We ran r2SCAN+rVV10 on the (001) surface of Ni2GeSi in P21 (13.8 Å film) and found that its DOS within ~0.2 eV of EF is 0.405 states/eV per atom. When the (110) surface of Fe4Ni in I4/m (13.3 Å film) is calculated with PBEsol, the DOS within ~0.2 eV of EF is 1.138 states/eV per atom, the spin polarisation of the electronic states near the Fermi level is -53.15 % and the largest on-site spin moment is 2.909 μ_B. When a ZrTi2N2O(1 1 0) slab in No. 107 (6.6 Å thick film) is calculated with r²SCAN, the DOS within ~0.2 eV of EF is 0.435 states/eV per atom. We ran LDA on an AuCu3-type MgPd3(1 1 1) slab (4.5 Å thick film) and found that its DOS within ~0.2 eV of EF is 0.979 states/eV per atom.